Compound & Case & Functional & Remark & Result \\
\hline
aqueous Si–N cleavage of the Si(OH)3-N(SiH3)2 cluster model of SiN_x with water as the reactant and NH3 as the promoter & 3 extra explicit H2O, [etchant] = 1 M, associative pathway & LC-ωPBE-D3(BJ)/SMD//B3LYP-D4 & this method missed its lab check & Gibbs energy of the reactant complex relative to the separated reactants (25 °C) 8.5 kJ/mol; Gibbs energy of the first transition state relative to the separated reactants (Si-O forms and H transfer, 25 °C) 55.5 kJ/mol; Gibbs energy of the intermediate relative to the separated reactants (adduct, 25 °C) 45.6 kJ/mol; Gibbs energy of the second transition state relative to the separated reactants (Si-N breaks and H transfer, 25 °C) 71.1 kJ/mol; Gibbs energy of the product complex relative to the separated reactants (25 °C) -3.4 kJ/mol \\
2H-MoS2 (space group P63/mmc) with As replacing 1% of the S atoms (3.7×10²⁰ cm⁻³) & layered bulk, neutral dopants in a periodic supercell, undoped r2SCAN+rVV10 lattice parameters, without SOC & TASK on r2SCAN+rVV10 geometries & not checked against measurements & shift of the valence band edge on doping (aligned at the host's cores) 0.043 eV; spectral weight kept by the valence band edge 98 %; share of the valence band edge on As 1.1 %; shift of the conduction band edge on doping (aligned at the host's cores) 0.008 eV; spectral weight kept by the conduction band edge 98 %; share of the conduction band edge on As 0.1 % \\
In-Zn-O in the amorphous phase (In:Zn at. ratio 1:2) & In atom (bonded to 6 O at 2.14 to 2.27 Å) (the higher in coupling of 2 such), no defects, quench #2 & HSE06 on r2SCAN geometries & such values missed their lab check, which had only other elements; a learned potential made the glass & quadrupole coupling C_Q of ¹¹⁵In 113 MHz \\
amorphous In2O3 & In atom (bonded to 6 O at 2.11 to 2.31 Å) (the highest in coupling of 3 such), no defects, quench #3 & r2SCAN with semicore states & such values missed their lab check, which had only other elements; a learned potential made the glass & quadrupole coupling C_Q of ¹¹⁵In 214 MHz \\
reaction Ru(acac)2(CO)2(g) + 1/3 Si3H8(g) → RuSi(s) + 2 CH3CHO(g) + 2 C2H4(g) + 4 CO(g) + 1/3 H2(g) & acac: acetylacetonate & ωB97M-V with measured sublimation enthalpies and rev-vdW-DF2's formation energy of the solid & this method missed its lab check & reaction enthalpy at 298 K 2.68 eV \\
(0001) surface of AlN with three quarters of the outermost aluminum atoms bonded to OH and the remainder to H2O & band of the bend of OH bonded to Al (mixed with the torsion of OH2 bonded to Al; the higher in wavenumber of 2 such; 5 modes per cell), 1.0 nm² surface cell & rev-vdW-DF2 & the slab has an unscreened polarization field & harmonic wavenumber (intensity-weighted mean) 916 cm-1 \\
bare hexagonal La2O3(0001) & reaction La* + 3 Hhfac(g) → La vacancy holding 3 H + La(hfac)3(g) at a top La atom (originally bonded to 6 O), 1.20 nm² cell & r2SCAN+rVV10 & this method missed its lab check on which materials etch & overall reaction energy per atom removed -2.34 eV \\
bare TiN(100) & reaction RuCp2 → C10H9Ru* + H* (by C-H scission, on the surface's metal atoms; RuCp2 = bis(cyclopentadienyl)ruthenium) at a full inhibitor layer of butanal (bound by butanal → C4H7O* + ½ H2; 5.6 per nm²), 1.78 nm² cell & r2SCAN+rVV10 & not checked against measurements; from a constrained structure, not a true saddle & transition-state energy (relative to the separated reactants) 5.11 eV; activation barrier (from the adsorbed state) 5.74 eV; shift of the transition-state energy by the inhibitor (inhibited less uninhibited surface, each at its best site) 4.37 eV \\